Computed values

The (110) surface of zinc-blende AlAs (space group F-43m) (4.0 Å film) was studied in r2SCAN meta-GGA, where its E_vac − E_CBM equals 3.61 eV. Experimentally, AlAs (F-43m) has an electron affinity of 3.5 eV (approximate value).

Within rSCAN, substitutional P (P(C)) in a sheet of C (1.39% P) (remark: doubtful) is found to have a WF of 4.29 eV.

ordered In₀.₅Al₀.₅N (space group P3m1) was studied in DFT (PBEsol), where its volume per atom equals 12.9 Å³/atom.

Within DFT (PBE), TiSiO₄ (space group P321) is found to have a volume per atom of 19.1 Å³/atom.

A (112̄0)-oriented surface of indium gallium aluminum antimonide InGaAlSb₃ (space group P3m1) (8.9 Å film) was studied in PET-OMat-S (machine-learned potential), where its surface energy equals 0.41 J m-2.

ordered Ga₀.₅Al₀.₅P₀.₅Sb₀.₅ (space group R3m) was studied in DFT (PBEsol), where its average DOS within approximately ±0.4 eV of the Fermi level equals 0.095 states/eV per atom.

Within DFT (PBE), substitutional P on the O site (P(O)) (site 1 of 8) in SiO₂ (space group P1) (1 in 16) is found to have a lattice parameter a of 4.967 Å, a lattice constant b of 7.158 Å, a lattice parameter c of 7.375 Å, an average distance from the dopant site to its 2 nearest neighbors of 2.241 Å and a volumetric strain based on volume per atom of 1.159 %.

Within PET-OMat-S (machine-learned potential), Pd6Te5Se (space group R32) is found to have a formation energy from the elements of -0.35 eV/atom.

chalcopyrite InCuSe₂(110) surface (4.2 Å film) was studied in DFT (PBE), where its surface energy equals 0.26 J m-2.

Within DFT (PBE), ordered In₀.₂₅Ga₀.₇₅P₀.₂₅As₀.₅Sb₀.₂₅ (space group Pmm2) (remark: doubtful: the gap is so narrow that the bands may be inverted) is found to have a CBM effective mass of 0.03 m_e.

Within DFT-LDA, HfZrCN (space group P3m1) is found to have a lattice parameter a of 3.168 Å and a lattice parameter c of 5.451 Å.

TaNa₂AsO₆ (space group R3̄) was studied in r2SCAN meta-GGA, where its computed band gap equals 3.31 eV.